Simulation summary

## monoclinic La5ScO9 in No. 8
DFT (PBEsol) results
cell volume per atom: 15.5 Å³ per atom

## Sn3ZnO4 in Fmm2
B3LYP results
remark: doubtful: it includes the strain energy of another functional's geometry
energy relative to the Pmm2 ordering with 35% unlike pairs: -2.076 meV/atom

## orthorhombic WMoO6 in No. 25, uniaxial strain ε = +0.75% along [001]
PBE+rVV10L+U results
remark: doubtful
hole effective mass m_h* harmonically averaged over directions: 1.681 m₀

## rhombohedral Bi2Te2Se in No. 166, -3% biaxial strain parallel to (0001)
PBE+D3(BJ) results
strain along the (0001) plane normal: 3.351 %

## tetragonal GeSnO2 in No. 99, at p = 2 GPa
PBE+D3(BJ) results
cell volume per atom: 15.0 Å³ per atom

## hexagonal TiSiC2 in No. 186, uniaxial strain ε = +3% along [0001]
DFT (LDA) results
calculated bandgap: 1.06 eV

## skutterudite EuRu4P12
DFT (LDA) results
min. optical phonon freq. at Γ (imag. as negative): 88.32 cm⁻¹

## monoclinic Hf2ZrTiN4 in No. 10, -2% biaxial strain parallel to (001)
DFT (PBEsol) results
longest Hf–X distance (X = first-shell neighbor): 2.243 Å
strain along the (001) plane normal: 1.753 %